Computed values

* tetragonal Al<sub>3</sub>Nb in I4/mmm, Cd diffusion via vacancies, substitutional on the Al site, paired with an Al vacancy, chemical potentials limited by the elemental phases or spontaneous vacancy formation, competing compounds neglected: DFT (r2SCAN) (remark: this method missed its lab check; diffusion in real samples may be far faster) activation energy of diffusion with equilibrium vacancies (Nb-rich) 2.88 eV, activation energy of diffusion with equilibrium vacancies (Al-rich) 3.52 eV